Sc4PbC2S [P-6m2] / r2SCAN / nearest neighbours (Sc–C): 2.30 Å / nearest neighbours (Sc–S): 2.64 Å / nearest neighbours (Sc–Pb): 3.23 Å
tetragonal LaPd7As2 [I4/mmm, tetragonal] / r2SCAN / mean Bader basin volume (La): 18.2 Å³ / mean Bader basin volume (Pd): 18.2 Å³ / mean Bader basin volume (As): 15.1 Å³
rhombohedral Ca2LaMg2In2 [R-3m, rhombohedral] / r2SCAN / electrons per atom (filled shells, In 5p): 3.5 / band centre from the Fermi level (filled shells, In 5p): -1.51 eV
Ca4PtAu [C2/c] / r2SCAN / colour CIELAB (L*): 85 / colour CIELAB (a*): -3 / colour CIELAB (b*): 7 / colour CIELAB (C*): 8
Mo2MnGaN [P4/mmm] / r2SCAN / quadrupole coupling size (Mn): 54.4 MHz / highest NQR line (Mn): 16.3 MHz / field gradient Vzz (Ga): -3.08 ×10²¹ V/m² / field gradient's asymmetry (Ga): 0.00 / quadrupole coupling size (Ga): 12.7 MHz / highest NQR line (Ga): 6.36 MHz
La2PtCu3Sn4 [P-4m2] / r2SCAN / resistivity times mean free path along worst axis: 24.6 ×10⁻¹⁶ Ω m²
tetragonal Zr4NbGa3 [I4/mcm, tetragonal] / r2SCAN / nearest neighbours (Ga–Ga): 2.66 Å / nearest neighbours (Nb–Nb): 2.66 Å / nearest neighbours (Nb–Ga): 2.75 Å / nearest neighbours (Zr–Ga): 2.87 Å
CsRb2At3 [P-3m1] / r2SCAN+rVV10 / volume: 54.6 Å³/atom
β-PtO2 [Pnnm] / r2SCAN / electron mass (along a): 1.4 m_e / electron mass (along c): 2.1 m_e / electron mass (along b): 2.8 m_e
rhombohedral Bi2ZnZrO6 [R3, rhombohedral] / r2SCAN / electrons per atom (filled shells, Zr 4d): 1.8 / band centre from the valence band top (filled shells, Zr 4d): -3.25 eV / electrons per atom (filled shells, O 2p): 5.0 / band centre from the valence band top (filled shells, O 2p): -2.38 eV
hexagonal Mg5Pd2 [P6_3/mmc, hexagonal] / r2SCAN (remark: metallic, and in good metals electrons carry most of the heat) / bulk over shear modulus: 2.48 / longitudinal sound speed: 4.96 km/s / transverse sound speed: 2.54 km/s / mean sound speed: 2.85 km/s / Debye temperature: 318 K / minimum lattice thermal conductivity: 0.79 W/(m K)
orthorhombic barium manganese tetrafluoride [Cmc2_1, orthorhombic] / r2SCAN+U / electrons per atom (filled shells, Ba 5p): 5.9 / band centre from the valence band top (filled shells, Ba 5p): -11.13 eV / electrons per atom (filled shells, Mn 3d): 5.2 / band centre from the valence band top (filled shells, Mn 3d): -1.65 eV / electrons per atom (filled shells, F 2p): 5.8 / band centre from the valence band top (filled shells, F 2p): -3.99 eV
monoclinic Ag2Mn2Fe(PO4)3 [C2, monoclinic] / r2SCAN+U / magnetisation: 0.25 T
monoclinic OsC3O3Cl2 [C2/m, monoclinic] / r2SCAN+rVV10 / cohesive energy with spin-orbit coupling: 5.59 eV/atom
monoclinic PdAu8Al2 [C2/m, monoclinic] / r2SCAN / states at the Fermi level: 0.29 per eV per atom
BaTh2ZnP4 [Cmcm] / r2SCAN+rVV10 / field gradient Vzz (Ba): 1.83 ×10²¹ V/m² / field gradient's asymmetry (Ba): 0.14 / quadrupole coupling size (Ba): 10.5 MHz / highest NQR line (Ba): 5.25 MHz / field gradient Vzz (Th): 6.08 ×10²¹ V/m² / field gradient's asymmetry (Th): 0.44
monoclinic La2Zn2Al [C2/m, monoclinic] / r2SCAN / bulk modulus: 50 GPa
tetragonal LaNiSiH [P4/nmm, tetragonal] / r2SCAN / interband ε2 (3 eV): 8.1 / interband ε2 (5 eV): 8.3
orthorhombic titania [Pnma, orthorhombic] / r2SCAN / mean electron mass: 2.90 m_e; vs measured: TiO2 (anatase, I41/amd): electron mass = 1 m_e (smallest effective mass, slightly oxygen-deficient)
HfCuGa [P63mc] / r2SCAN / plasma frequency: 2.69 eV / rms Fermi velocity: 4.84 ×10⁵ m/s / resistivity times mean free path: 35.1 ×10⁻¹⁶ Ω m² / lowest plasma frequency: 1.96 eV / highest plasma frequency: 2.99 eV / resistivity times mean free path along best axis: 29.3 ×10⁻¹⁶ Ω m²
rhombohedral CeNF [R-3m, rhombohedral] / HSE06 / calculated band gap: 2.10 eV
cubic Nb6VRh [Pm-3, cubic] / r2SCAN / electrons per atom (filled shells, Nb 4d): 4.2 / band centre from the Fermi level (filled shells, Nb 4d): -2.00 eV / electrons per atom (filled shells, V 3d): 3.7 / band centre from the Fermi level (filled shells, V 3d): -1.37 eV / electrons per atom (filled shells, Rh 4d): 8.1 / band centre from the Fermi level (filled shells, Rh 4d): -3.14 eV
tetragonal Ta2Ir2AlSb [I-42d, tetragonal] / HSE06 / calculated least direct gap: 1.24 eV / calculated band gap with spin-orbit coupling: 1.19 eV / calculated least direct gap with spin-orbit coupling: 1.19 eV
orthorhombic Ca2Pt8P [Amm2, orthorhombic] / r2SCAN / unscreened plasma energy of free electrons: 3.75 eV / least unscreened plasma energy over polarisations: 2.68 eV / plasmonic quality −ε1/ε2 at 633 nm: 0.33 / sunlight absorbed by an opaque piece: 36 % / daylight through a 10 nm film: 22 % / width of hyperbolic range: 0.00 eV
Cs4K2BiP [P-6m2] / r2SCAN+SOC / valence spin splitting: 19 meV / valence spin splitting coefficient α: 0.22 eV Å / conduction spin splitting: 0.00 meV
orthorhombic KTlCdGeTe4 [I222, orthorhombic] / r2SCAN+rVV10 / energy above hull: 0.0 meV/atom / cohesive energy: 2.87 eV/atom / density: 6.11 g/cm³ / formation energy with spin-orbit coupling: -0.513 eV/atom
triclinic C11H16Cu3N6OS3 [P-1, triclinic] / r2SCAN+rVV10 / net moment: 0.00 μB/atom
La3RhIr2Sn3 [P-62m] / r2SCAN / shear modulus: 39.0 GPa / Young's modulus: 104 GPa / Poisson ratio: 0.34 / density: 10.1 g/cm³ / hydrostatic bulk modulus: 108 GPa / universal anisotropy index: 0.16
monoclinic CsRbCdPb [P2_1/m, monoclinic] / r2SCAN / hole mass (at 13° from [10−1]): 1.3 m_e / hole mass (along b): 2.7 m_e / hole mass (at 18° from [101]): 3.2 m_e
Y3CuSi2 [Pnma] / r2SCAN / nearest neighbours (Cu–Si): 2.45 Å / nearest neighbours (Y–Cu): 2.83 Å
Rb3Dy2TmS6 [C2/m] / r2SCAN+rVV10 shifted to the HSE06 gap / refractive index at long wavelengths: 2.15 / electronic permittivity: 4.62 / refractive index at 589 nm: 2.24 / birefringence at long wavelengths: 0.083 / birefringence at 589 nm: 0.105 / Abbe number: 16
orthorhombic Pd2Cu3Ga8 [Cmmm, orthorhombic] / r2SCAN / states at the Fermi level: 0.30 per eV per atom